First-principles data

crystal & space group & case & method & remark & result \\
\hline
TiO$_2$:Ta,N (rutile, 1 Ta_Ti + 1 N_O in 8 f.u.) & - & lowest-energy configuration found, relaxed to zero stress, space group Cm, parent rutile axes with a ≤ b & r2SCAN+rVV10 & not checked against measurements; the cell is polar, so this may be a frozen ferroelectric's response; undoped rutile TiO2 comes out much too soft; includes local shifts around the defects & polarization estimated from nominal ionic charges 3.3 μC/cm2 \\
In + Pt system (two neutral atoms in free space) & - & lowest electronic state found, relative to the separated-atom limit & scalar-relativistic PBE0 & not checked against measurements & interaction potential at an internuclear distance of 0.4 Å 8372.0 eV; interaction potential at an internuclear distance of 0.45 Å 5820.3 eV; interaction potential at an internuclear distance of 0.5 Å 4178.5 eV; interaction potential at an internuclear distance of 0.6 Å 2309.7 eV; interaction potential at an internuclear distance of 0.7 Å 1327.0 eV; interaction potential at an internuclear distance of 0.8 Å 781.7 eV \\
one added water molecule (whole or as two hydroxyls) in amorphous In-Zn oxide (In:Zn = 1:2) & - & mean over sites beside voids, Fermi level at the conduction band minimum, against water vapour & HISS & a learned potential made the glass; not checked against measurements, and a related check on crystals missed; without dispersion & formation energy (charge 0, as two hydroxyls) -1.05 eV; formation energy (charge 0, as a whole molecule) -0.29 eV \\
4H-SiC & P63mc & interstitial H next to interstitial H, in its lowest form at each charge & r2SCAN & the pair may not be bound; not checked against measurements & lowest diagonal component of the elastic dipole tensor in its principal axes, for charge state -2 and a Fermi level at the valence band edge (positive if it swells the crystal) 3.4 eV; elastic dipole P$_{mid}$ (intermediate eigenvalue, positive for outward expansion of the crystal), charge -2, E$_F$ = VBM 4.4 eV; largest eigenvalue of the defect force-dipole tensor at charge -2, with the Fermi level at the valence band edge (positive when the defect expands the lattice) 15.8 eV \\
the gas-phase dissociative ionization e⁻ + GeMe4 → GeMe3 + CH3⁺ + 2 e⁻ & - & - & PBE0-D3(BJ)//ωB97X-D3(BJ) & not checked against measurements & thermochemical onset at 0 K 13.34 eV \\
homogeneous gas reaction GaF$_3$ + CH$_3$ → GaF$_2$ + CH$_3$F (abstraction route) & - & - & r2SCAN-D4//ωB97X-D3(BJ) & - & reaction enthalpy ΔH$_r$ (298 K) 56.2 kJ mol⁻¹ \\
cleavage of the Ge-H bond in Ge(OH)$_3$-H by aqueous F⁻ & - & 1 M etchant, 3 more waters treated explicitly, associative channel & r2SCAN-D4/SMD//B3LYP-D4 & this method missed its lab check; the change with temperature is unreliable; ωB97M-V's barriers for Ge and SiGe are far above those from measured etch rates & log10 of the Eyring rate constant per bond (s⁻¹) at 80 °C and 1 M etchant -7.1 \\
the gas-phase dissociative ionization e⁻ + SiF4(NMe3) → SiF4⁺ + NMe3 + 2 e⁻ & - & - & ωB97M-V//ωB97X-D3(BJ) & not checked against measurements & thermochemical onset at 0 K 15.65 eV \\
MnP-type nickel monosilicide & Pnma & vacancy–Pt complex (v$_{\mathrm{Ni}}$–Pt$_{\mathrm{Ni}}$), most stable configuration on the diffusion path & r2SCAN & a rival form or path lies close; not checked against measurements & relaxation volume 3.7 Å^3 \\
CCHCHCHCCHC adsorbed on Rh(211) & - & - & rev-vdW-DF2 & - & shortest adsorbate-to-substrate C–Rh bond distance 1.98 Å; maximum C–C bond distance in the adsorbate 1.46 Å \\
an adlayer of atomic Ru on Ru(10-11) & - & 0.93 nm² cell & optB88-vdW//rev-vdW-DF2 & not checked against measurements & average formation energy per adsorbate at a coverage of 1.1 nm⁻², relative to bulk Ru 0.75 eV; average formation energy per adsorbate at a coverage of 15.1 nm⁻², relative to bulk Ru -0.02 eV \\
N on O's site in amorphous In-Ga oxide (In:Ga = 3:1) & - & - & DD-PBE0 & a learned potential made the glass; not checked against measurements, and a related check on crystals missed & standard deviation over sites of the Fermi level at which charge states +1 and -1 have equal formation energy 0.23 eV; site-to-site spread (1σ) in the (+1/-1) defect level position above E$_v$ 0.25 eV \\
solid C12H32GeN4 (SMILES CC(C)[NH][Ge]([NH]C(C)C)([NH]C(C)C)[NH]C(C)C) & - & molecular crystal, space group C2, 1 formula unit per primitive cell, hypothetical packing copied from the Si analogue & rev-vdW-DF2 & - & mean distance between bonded germanium and nitrogen atoms 1.849 Å; min. intermol. N-H dist. 2.32 Å; shortest nonbonded H...H distance between molecules 2.23 Å; min. intermol. Ge-H dist. 3.33 Å \\
hydroxylated α-cristobalite SiO$_2$(101) with 4.9 single silanols per nm² & - & reaction O-AlMe2* + NH3 → O-AlMe(NH2)* + CH4 (co-reactant's ligand exchange; following O-H* + AlMe3 → O-AlMe2* + CH4; the grafted Al is bonded to one O and one OH of the surface), surface cell area 1.63 nm² & rev-vdW-DF2//r2SCAN+rVV10 & r2SCAN+rVV10 missed its lab check on barriers & ΔE‡ (from the adsorbed state) 0.83 eV; E$_{TS}$ relative to separated reactants -0.14 eV; activation energy of the reverse reaction starting from the adsorbed products 0.45 eV \\
gas-phase reaction AsH2(nPr) → AsH3 + propene & - & - & transition-state theory on ωB97M(2)//PBE0-D3(BJ) & not checked against measurements & log10(k∞/s⁻¹) at 200 °C -17.0; log10(k∞/s⁻¹) at 300 °C -11.6; log10(k∞/s⁻¹) at 400 °C -7.8 \\
the aqueous cleavage of the B-O bond of [B(OH)F2-OSiH3]⁻ (a cluster model of borosilicate glass) by HF with H3O⁺ & - & 3 further explicit waters, etchant at 1 mol/L, its parts already together, dissociative path & PBE0-D3(BJ)/SMD//B3LYP-D4 & this method missed its lab check & ΔG$_{RC}$ relative to isolated reactants (T = 25 °C) -7.0 kJ mol⁻¹; Gibbs energy of the first transition state relative to the separated reactants (B-O breaks and 2 H transfers, 25 °C) 40.6 kJ/mol; relative Gibbs free energy of the intermediate at 25 °C (bond broken and not replaced, separated reactants = 0) 34.1 kJ mol⁻¹; Gibbs free energy of the product complex relative to the separated reactants at 25 °C -20.4 kJ mol⁻¹ \\
CH3CCH adsorbed on Ni-terminated δ-Ni2Si(100) (axes b < a < c) & - & - & rev-vdW-DF2 & this method missed its lab check & adsorption energy (negative values indicate binding) -1.98 eV; ΔE$_{form}$ (ref. CH$_4$(g) and H$_2$(g)) 2.85 eV \\
Ag + Hg system (two neutral atoms in free space) & - & lowest-energy state found, zero impact parameter, as a function of c.m. collision energy & scalar-relativistic CCSD(T) & not checked against measurements & distance of closest approach at 1 eV 2.230 Å; distance of closest approach at 3 eV 2.047 Å; distance of closest approach at 10 eV 1.804 Å; distance of closest approach at 30 eV 1.559 Å; distance of closest approach at 100 eV 1.272 Å \\
centrosymmetric orthorhombic (Pbcn) Hf$_{0.5}$Zr$_{0.5}$O$_2$ with Ga dopants on 12.5% and Ta dopants on 12.5% of the metal sites & - & stress-free, Hf$_{12}$Zr$_{12}$Ga$_4$Ta$_4$O$_{64}$ SQS supercell, one configuration & r2SCAN+rVV10 & not checked against measurements & energy relative to the polar o-phase (Pca2_1) 17.4 meV per formula unit \\
monoclinic ordered Hf$_{0.5}$Zr$_{0.5}$O$_2$ & Pc & missing O atom (v$_{\mathrm{O}}$), polar orthorhombic phase, Hf and Zr in alternate (001) planes, charge +1, spin 1/2, on the O site with 1 Hf and 2 Zr at a mean 2.11 Å, about C1 symmetry, nucleus: Hf with 7 O at 2.04 to 2.27 Å, 6.48 Å from the atom with the most spin & PBEsol on HSE06 geometries & - & Voronoi atomic spin population ρ 0.005 electrons \\
monoclinic hafnium(IV) oxide & P2$_1$/c & F interstitial (F$_{\mathrm{i}}$), q = -1, point group C1 & RPBE at r2SCAN's lattice & - & smallest bond length r(F–Hf) at the defect centre 2.157 Å \\
Al-doped tetragonal (P42/nmc) HfO$_2$ with Al on 6.25% of cation sites and compensating vacancies on 1.56% of O sites & - & Hf$_{30}$Al$_2$O$_{63}$ SQS supercell, one configuration, matched to the polar phase's (111) plane at +3% biaxial strain, own lowest-energy orientation & LDA & the same calculation in r2SCAN+rVV10 missed its lab check; the tetragonal cell is distorted, and is tetragonal only on average & ΔE relative to the m-phase film 40.1 meV per formula unit \\
wurtzite CuBr, 180° domain wall, (31$\bar{4}$0) wall plane & - & IDB*-type boundary kinked every 3½ cells, advancing by displacement of its kinks & r2SCAN+rVV10 & not checked against measurements; small changes of the gap are unreliable & computed band gap (of a single domain, on the supercell's k-mesh) 0.92 eV; computed band gap (with the walls, on the supercell's k-mesh) 0.75 eV; ΔE$_v$ (relative to single domain) 0.02 eV; conduction band minimum relative to that of a single domain -0.15 eV \\
reaction Al(N(CH3)2)3* → Al(N(CH3)2)2* + N(CH3)2* on Al-terminated γ-TiAl(110) & - & - & harmonic transition-state theory on optB88-vdW//rev-vdW-DF2 & the same calculation in rev-vdW-DF2 missed its lab check on barriers & log10 k$_f$(200 °C) in s⁻¹ 5.8; log10 k$_f$(300 °C) in s⁻¹ 6.9; log10 k$_f$(400 °C) in s⁻¹ 7.8; common logarithm of the rate constant of the back reaction in s⁻¹ per site, at 300 °C and unit coverages 4.1; log10 of the reactive sticking probability at 300 °C 0.0 \\
gas-phase reaction BaF2 → BaF + F & - & - & ωB97M(2)//PBE0-D3(BJ) & not checked against measurements & bond dissociation enthalpy at 298 K 574.2 kJ mol⁻¹ \\
cubic GaP (gallium monophosphide) & F$\bar{4}$3m & coherent twin interface on the (111) plane, rotation-type twin, equibiaxial in-plane tensile strain of 2%, twin-to-twin separation 34 Å & r2SCAN & not checked against measurements; a shift away from the gap comes only from the repetition & computed BGN 0.050 eV; valence band edge shift with respect to the perfect crystal -0.006 eV; conduction band offset relative to the perfect crystal (positive upward) -0.055 eV \\
an O vacancy near the interface of monoclinic HfO2(001) on amorphous SiO2 & - & 0.2 Å into the monoclinic HfO2 from interface 1 & HISS & one site in one model; the same calculation in HSE06 missed its lab check & 0/-1 transition energy with respect to the valence-band top of monoclinic HfO$_2$ 6.02 eV; -1/-2 transition energy with respect to the valence-band top of monoclinic HfO$_2$ 6.29 eV \\
amorphous InGaZnO4 (cooled at 270 K/ps) & - & O atom (bonded to 2 In, 1 Ga and 1 Zn; 3.31 Å from the defect) at an O vacancy (charge 0; the missing O was bonded to 1 In and 2 Ga; nearest metals Ga at 1.7 Å, In at 2.0 Å, Ga at 2.1 Å, Ga at 3.0 Å and Zn at 3.3 Å) & r2SCAN & such values missed their lab check; a learned potential made the glass & C_Q (e²qQ/h) of ¹⁷O -2.54 MHz; EFG asymmetry parameter η 0.57 \\
Cl on O's site in a stack of monoclinic HfO$_2$(010) between Pt(111) electrodes & - & d = 2.1 Å from the electrode's outermost plane, interface 1, 2 Hf + 1 Pt coordination, 9.4×10¹³ cm^-2 & HSE06 & one site in one model; run without spin; only its sign was checked against measurements & electron injection barrier shift (positive = EWF increase) -0.26 eV \\
bare Cu(111) & - & Br atom (bonded to 3 Cu of the surface; one of 2 alike) of reacted GeBr4 (split into Br2Ge (on Cu) and 2 × Br (on Cu)), coverage 1.14 per nm² & r2SCAN on r2SCAN+rVV10 geometries & other products may be lower & ground-state Bader charge of Br -0.45 e; QTAIM charge of Br in the presence of the core hole, including the hole's charge 0.03 e; core-hole-induced increase in the adsorbate's Bader electron count (overestimates CT) 0.65 \\
O + Fe system (two neutral atoms in free space) & - & lowest-energy state found, zero impact parameter, as a function of c.m. collision energy & scalar-relativistic Hartree-Fock & not checked against measurements & distance of closest approach at 3 eV 1.347 Å; distance of closest approach at 10 eV 1.171 Å; distance of closest approach at 30 eV 0.968 Å; distance of closest approach at 100 eV 0.727 Å; distance of closest approach at 300 eV 0.550 Å; distance of closest approach at 1000 eV 0.3761 Å \\
bare bixbyite In2O3(111) & - & reaction In(OCH3)2* + CH3OH(g) → In(OCH3)3* + H* (on O) at a top In atom (originally bonded to 5 O), 1.78 nm² cell & r2SCAN+rVV10 & not checked against measurements; a state may be metastable & ΔE$_{uptake}$ of the ligand -0.98 eV \\